DFT results

| Formula | Space group | Method | Average of the 5 shortest interatomic distances from the Au site [angstrom] |
|---|---|---|---|
| Na4Au2I5Cl | C2/m | HSE06 hybrid DFT | 2.975 |